DFT results

## film of Pt(001) on α-cristobalite-type SiO₂(111)
r2SCAN+rVV10 results
remark: this method failed a lab check: a work of adhesion's change between two substrates
W_sep: 0.30 J/m2
W_ad (capped at 2γ_metal): 0.30 J/m2
θ_c: 152 deg

## PbFI/GeH vdW heterojunction
HSE06 with a spin-orbit shift results
computed E_g(bottom layer): 1.952 eV
computed E_g(top layer): 2.692 eV